{"formula": "Nb2Ti(001)", "sg": "Cmcm", "case": "slab thickness = 11.9 Å", "xc": "vdW-DF3-opt1", "electron work function [eV]": 4.67}
{"formula": "Y3Ge2Si2(001)", "sg": "C2/m", "case": "slab thickness = 20.0 Å", "xc": "LDA", "electron work function [eV]": 3.21}
{"formula": "Hf6Sb2As(10-10)", "sg": "P-62m", "case": "slab thickness = 12.9 Å", "xc": "PBEsol", "electron work function [eV]": 4.04}
{"formula": "Sn2Al3ZnCa3(10-10)", "sg": "P-62m", "case": "slab thickness = 18.8 Å", "xc": "r2SCAN+SOC", "electron work function [eV]": 3.15}
{"formula": "SrPd2GaSn", "sg": "P4/nmm", "case": "(100) surface, 4.6 Å film", "xc": "PBEsol", "electron work function [eV]": 3.41}
{"formula": "Hf2AsP", "sg": "P63/mmc", "case": "(11-20) surface, 3.7 Å film", "xc": "r²SCAN", "electron work function [eV]": 4.64}
{"formula": "InSe", "case": "(001)-cut slab, t ≈ 9 Å, outermost In atoms replaced with Pb", "xc": "LDA", "electron work function [eV]": 3.75}
{"formula": "Sn4TaS5Se5", "sg": "Cm", "case": "freestanding sheet, number of layers: 1", "xc": "SG4", "remark": "doubtful", "electron work function [eV]": 5.30}
{"formula": "InRuSc2(110)", "sg": "P4/mmm", "case": "slab thickness = 9.2 Å", "xc": "PBEsol", "electron work function [eV]": 4.02}
{"formula": "Ta2InSe2S2", "sg": "Imm2", "case": "(100) surface, 8.5 Å film", "xc": "TM", "electron work function [eV]": 4.07}
{"formula": "IrFe2(001)", "sg": "C2/m", "case": "slab thickness = 17.5 Å", "xc": "r2SCAN+rVV10", "electron work function [eV]": 4.84}
{"formula": "TaSSe", "case": "Br_S center in a sheet, 1-in-12 replacement", "xc": "r²SCAN", "remark": "doubtful", "electron work function [eV]": 5.66}
{"formula": "PtScY(10-10)", "sg": "P-62m", "case": "slab thickness = 18.3 Å", "xc": "SCAN+rVV10", "electron work function [eV]": 2.99}
{"formula": "Ga2Pd5Ba(100)", "sg": "Immm", "case": "slab thickness = 9.9 Å", "xc": "HSE06", "electron work function [eV]": 3.41}
{"formula": "SnTaSSe3", "case": "Bi_Se center (next to 1 Sn and 2 Ta) in a sheet, 16.7% Bi-doped", "xc": "r²SCAN", "remark": "doubtful", "electron work function [eV]": 5.04}
{"formula": "Pt2ZnGe2", "case": "(11-20) film, about 9 Å thick (on the ordered crystal's own axes), with Pd for the outermost Pt", "xc": "PBEsol", "electron work function [eV]": 4.54}
{"formula": "In4Cu5Ni3(10-10)", "sg": "P-3m1", "case": "slab thickness = 11.1 Å", "xc": "HSE06", "electron work function [eV]": 4.35}
{"formula": "ZnHf2C", "case": "(10-10)-cut slab, slab thickness of about 8 Å, indexed in the ordered cell, Zn atoms nearest the surface replaced with Pb", "xc": "LDA", "electron work function [eV]": 3.80}
{"formula": "Rh6VMg5(010)", "sg": "Cmmm", "case": "slab thickness = 6.5 Å", "xc": "PBEsol", "electron work function [eV]": 4.17}
{"formula": "ZnIr3(100)", "sg": "Imm2", "case": "slab thickness = 8.2 Å", "xc": "r²SCAN", "electron work function [eV]": 4.81}
{"formula": "IrCeSb(010)", "sg": "Pnma", "case": "slab thickness = 4.5 Å", "xc": "r²SCAN", "electron work function [eV]": 2.89}
{"formula": "Cr3Pd2", "case": "(110) film, about 8 Å thick", "xc": "rev-vdW-DF2", "electron work function [eV]": 5.04}
{"formula": "TiNb5C6(010)", "sg": "C2/m", "case": "slab thickness = 4.7 Å", "xc": "HSE06", "electron work function [eV]": 3.92}
{"formula": "ZnAgHf", "case": "(11-20)-cut slab, approximately 9 Å thick", "xc": "PBEsol", "electron work function [eV]": 4.59}